compound  case  functional  Cl-La distance at the transition state (a bond that the reaction forms) [Å]  Si-F distance at the transition state (a bond that the reaction forms) [Å]  Si-Cl distance at the transition state (a bond that the reaction breaks) [Å]  F-La distance at the transition state (a bond that the reaction breaks) [Å]  lower bound on the transition state's imaginary frequency [cm-1]
(0001) LaF3  ligand transfer F* + SiCl(CH3)3 → Cl* + SiF(CH3)3, which hands Cl to a top La atom (originally bonded to 9 F), 1.33 nm^2 surface supercell  r2SCAN+rVV10  2.89  1.90  2.38  2.63  90